We ran PBE0-D3(BJ)/SMD//B3LYP-D4 on the aqueous cleavage of the Si-O bond of Si(CH3)(OH)2-OSiH3 (a cluster model of a low-k organosilicate) by water (helped by F⁻) (3 added explicit waters, c(etchant) = 1 mol/L, along the associative path) (remark: this method missed its lab check; the change with temperature is unreliable) and found that its common logarithm of the transition-state theory (TST) rate per bond per second in 1 molar etchant at 80 °C is -1.9. We ran RPBE//rev-vdW-DF2 on HCl* → Cl* + H*, RhAl(110), Al/Rh-terminated, 7.9 P·nm⁻² pre-adsorbed (1.01 nm² surface supercell) (remark: the layer has a lower arrangement that the search missed; the surface itself rearranges; the search may have missed a lower arrangement of the layer) and found that its ETS − EIS, with the adsorbed reactant as initial state is 0.08 eV and its transition-state level on the energy profile, with the gas-phase reactant as zero is 0.14 eV. When BP (F-43m) at a substitutional Ge doping level of 6.7×10²⁰ cm⁻³ (B-site dopant fraction x = 1.56%) (without spin-orbit coupling, periodic arrangement of neutral dopant atoms, undoped bulk r2SCAN cell dimensions) is calculated with LAK on r2SCAN geometries (remark: not checked against measurements), the Fermi energy measured from the bottom of the conduction band for rigid filling of the undoped host bands with as many electrons is 0.188 eV and the N(EF) of the undoped host with rigid bands filled to the same electron concentration is 5.4e+21 per eV per cm³. When the band of the antisymmetric C-H stretch of CH3 bonded to N (the lower in wavenumber of 2 such; 5 modes per cell) at the reacting site after the step O-H* + Hf(NMe2)4 → O-Hf(NMe2)3* + HNMe2 on AlN(10-10), with one OH on each top Al and one H on each top N (0.9 nm² cell) is calculated with GGA-PBEsol (remark: the product may have lower forms), the average length of the bonds undergoing the stretching vibration is 1.115 Å. We ran r2SCAN ΔSCF on r2SCAN+rVV10 geometries on a Si atom (bonded to 3 H, and to Co and Si of the surface) of intact adsorbed SiH3 on bare CoSi2(111), ending in a Si-Co-Si trilayer (coverage 0.91 per nm²) (remark: not checked against measurements) and found that its shift in Si 2p3/2 core ionisation energy (binding energy plus adsorbate-free surface work function) relative to silicon attached to 4 H in SiH4 gas is -1.90 eV, its initial-state Si 2p3/2 binding energy shift (vs. Si bound to 4 H in gaseous SiH4, work function of the adsorbate-free surface added) is 1.61 eV and its final-state (FS) term of the Si 2p3/2 CLS (ref. Si bound to 4 H in SiH4 gas, adsorbate-free surface WF added) is -3.51 eV. We ran r²SCAN on Cl interstitial in an amorphous In-Zn mixed oxide (In:Zn = 1:5 by moles of metal) (at a site where it rests at charge -1 as a chloride ion, with Cl bonded to Zn at 2.44 Å, Zn at 2.57 Å, Zn at 2.76 Å, In at 2.76 Å, Fermi level at the conduction band minimum, against ½Cl2) (remark: a learned potential made the glass; not checked against measurements; one site in one model) and found that its energy of formation for charge state -1 is -0.35 eV. We ran HSE on Ti on Hf's site next to Zr on Hf's site in monoclinic HfO2 (space group P21/c) (charge -2, spin 1, about C1 symmetry) and found that its integrated spin density summed over all Hf sites is 0.10 electrons, its integrated spin density summed over all O sites is 0.27 electrons, its integrated spin density summed over all Ti sites is 1.61 electrons and its integrated spin density summed over all Zr sites is 0.02 electrons. We ran RPBE on a cluster of 3 Mg atoms on the clean W termination of WC(0001) (lowest-lying isomer found, unreacted with the support) (remark: the same calculation in r2SCAN+rVV10 missed its lab check; a much lower form may have been missed; the program warned about an electronic state; the heaped form may be barely stable, or a saddle) and found that its energy per atom to break the cluster up completely into isolated adatoms on the surface is 0.21 eV, its ΔE for detaching one adatom to infinite separation on the surface is 0.34 eV, its energy per atom relative to the bulk metal is -0.16 eV and its average binding energy per atom of the supported cluster, free-atom reference (positive = bound) is 1.49 eV. When a Ta substitutional on Ni (TaNi) in NiSi2 (space group Fm-3m) (chemical potentials bounded by the elemental phases or spontaneous vacancy formation, competing compounds not considered) is calculated with r²SCAN (remark: not checked against measurements), the solution energy of Ta under Ni-rich conditions, relative to bulk Ta is 2.30 eV and the solution energy of Ta under Si-rich conditions, relative to bulk Ta is 1.96 eV. We ran harmonic transition-state theory on r2SCAN+rVV10//rev-vdW-DF2 on Al(N(CH3)2)2F* → Al(N(CH3)2)F* + N(CH3)2* on the Al-terminated Ni2Al3(10-11) surface (remark: the same calculation in rev-vdW-DF2 missed its lab check on barriers) and found that its 200 °C forward rate constant, log10(k/s⁻¹) is 4.4, its 300 °C forward rate constant, log10(k/s⁻¹) is 6.0, its 400 °C forward rate constant, log10(k/s⁻¹) is 7.1, its log10 of the reverse rate constant in s⁻¹ at 300 °C, per site at unit coverages is 7.4 and its log10 of the reactive sticking coefficient at 300 °C is 0.0. We ran GGA-PBEsol on vacancy-compensated, anion-doped Pca2₁ HfO2 with C on 3.12% of anion sites and 3.12% of O sites empty (zero stress, Hf32C2O60 supercell, single domain, axis 1 ∥ long axis, axis 3 ∥ P (fluorite reference)) (remark: not checked against measurements) and found that its elastic constant C44 is 83 GPa, its elastic constant C55 is 84 GPa and its elastic constant C66 is 120 GPa. When an ordered monolayer of the phosphonic acid C18H39O3P (R-PO(OH)2 → RPO3H* + ½ H2, R = octadecyl) on bare Co(0001) (3.17 molecules per nm², 1 per cell) is calculated with optB88-vdW on rev-vdW-DF2 geometries (remark: this kind of calculation missed its lab check; such changes were mostly too negative; noisy by about 0.05 eV), the work function change upon coating is -1.04 eV. We ran r2SCAN+rVV10 on a gain peak (mostly the scissor of OH2 bonded to Y) in the infrared difference spectrum (after less before, reacting groups only, field normal to the surface, 20 cm-1 line width) of the step Y-O-H* + HfCl4 → Y-O-HfCl3* + HCl (earlier: YCp3 binds at O-H and loses Cp as CpH, then H2O replaces the grafted group's Cp with OH, releasing CpH (twice)) on α-cristobalite SiO2(101) surface with 4.9 single silanol groups per nm² (1.6 nm² supercell) (remark: such values missed their lab check in r2SCAN+rVV10; one OH had gained or lost an atom beforehand, which the equation doesn't show; noisy force constants; the product may have lower forms) and found that its ν̃_harm is 1641 cm-1. When the gas-phase reaction Hf(CH3O)(MeCp)2(CH3) + Si(O)(OSiH3)2 → Hf(OSi(OCH3)(OSiH3)2)(MeCp)2(CH3) (second reactant: a molecular model of a silanone, which is an Si=O; surface modeled: silica) is calculated with PW6B95-D3(BJ)//ωB97X-D3(BJ) (remark: not checked against measurements), the heat of reaction ΔH at 298 K is -345.7 kJ/mol. When the reaction B(C2H5)3(g) → B(C2H5)2* + C2H5* (dissociative adsorption; B(C2H5)2 goes to the N atom and C2H5 to the Ga atom) at two top atoms that face each other across a trough (bare Ga and bare N) on clean GaN (10-10) (surface cell area 1.32 nm²) is calculated with rev-vdW-DF2//r2SCAN+rVV10 (remark: r2SCAN+rVV10 missed its lab check on barriers), the ΔE‡ (from the adsorbed state) is 0.58 eV, the ETS − E(separated reactants) is -0.84 eV, the reverse reaction barrier is 0.78 eV and the Ea,overall (largest energy increase from any state to a later one) is 0.58 eV. We ran harmonic transition-state theory on RPBE//rev-vdW-DF2 on Ru(acac)3* → Ru(acac)2* + acac* on Zn-precovered Ru(0001) (15.7 Zn/nm²) (1.59 nm² cell, acac: acetylacetonate) (remark: DFT didn't follow the whole path; may be too fast, as any rise to the separated fragments isn't counted) and found that its log10 of the reactive sticking coefficient at 300 °C is -33.6. When a vanadium substitutional on Ti in tetragonal BaTiO3 is calculated with HSE (remark: the perfect host is probably unstable at 0 K; this method missed its lab check on levels), the E_ZPL (hole capture, initial charge 0) is 1.98 eV, the relaxation energy for hole capture in charge state 0 is 1.35 eV, the mean phonon energy of the q → q + 1 hole-capture transition with q = 0 is 64 meV, the HR factor S, lower limit (h⁺ capture, charge state 0) is 21.0 and the classical hole capture barrier from the configuration coordinate diagram (initial charge 0) is 0.08 eV. When La at the Cu Σ3 (111)[1-10] symmetric tilt GB (fcc) (on an Cu site in the boundary plane, one solute per 0.66 nm²) is calculated with r²SCAN (remark: this method missed its lab check), the energy change on moving the solute from a substitutional site in bulk Cu to the segregation site is 0.17 eV. When a surface Ti atom (bonded to H and 9 Ti; level with the adsorbate-free surface's top heavy atom; one of 4 alike) beside the adsorbed product of the step H2 → H* + H* (H2 dissociates at a bond to H) on adsorbate-free Ti(0001) (adsorption density 0.84 nm⁻²) is calculated with r2SCAN on r2SCAN+rVV10 geometries (remark: the product may have lower forms), the ground-state partial charge on Ti from Bader analysis is 0.00 e and the Bader charge on core-ionised Ti, counting the hole's positive charge is -0.55 e. We ran DD-PBE0 on HSE06 geometries on the Li–Mg complex (LiZn–MgZn) in InGaZnO4 (space group P2/m) (Ga and Zn ordered in rows, charge 0, spin 1/2, about C1 symmetry, nucleus: Ga with 5 O at 1.87 to 2.11 Å, 1.91 Å from the atom with the most spin) (remark: the isotropic part lacks core polarization) and found that its ⁶⁹Ga isotropic hyperfine coupling is -81.3 MHz and its anisotropic part (A∥ − a_iso)/2 of the ⁶⁹Ga hyperfine interaction is -1.09 MHz. When the elementary step CH3OH* → CH3* + OH* on Ir(111) at an O precoverage of 9.7 nm⁻² (1.03 nm² surface supercell) is calculated with optB88-vdW//rev-vdW-DF2 (remark: the same calculation in rev-vdW-DF2 missed its lab check on clean surfaces' barriers; the barrier may be too high, as the path starts above the reactants' lowest state; the layer rearranges into a higher form than its reference, and a lower one may exist; the search may have missed a lower arrangement of the layer), the transition-state level on the energy profile, with the gas-phase reactant as zero is 1.64 eV and the coverage-induced shift of the transition-state energy from its clean-surface value, both relative to the gas phase is 0.23 eV. When gaseous Co(C15H23Si2)(cod) (C15H23Si2 has SMILES C[Si](C)(C)c1cc([Si](C)(C)C)[c-]2ccccc12) (from the crystal with space group P21/c, 4 formula units per primitive cell) is calculated with r2SCAN on an unrelaxed geometry taken from a crystal, the energy of the S = 1 state relative to the S = 0 state is 98 kJ/mol and the energy of the S = 2 state relative to the S = 0 state is 372 kJ/mol. We ran r2SCAN+rVV10//rev-vdW-DF2 on AlH3F* on Al-terminated D0₂₃ (tI16) ZrAl3(110) (remark: the same calculation in rev-vdW-DF2 missed its lab check) and found that its energy of formation from Al(s), HF(g) and H2(g) is -2.65 eV. We ran r²SCAN on the Mg–S complex (MgSi–SC) in 4H-SiC (most stable geometry for each charge state) (remark: not checked against measurements) and found that its P_min (q = +1, EF at VBM), lowest principal value of the elastic dipole tensor Pij (P > 0 for expansion) is 13.8 eV, its second-largest principal value of the elastic dipole tensor Pij at q = +1 with the Fermi level at the valence band edge (positive sign for expansion) is 22.9 eV and its maximum principal elastic dipole, charge +1, EF − E_VBM = 0 (positive for expansion) is 29.4 eV.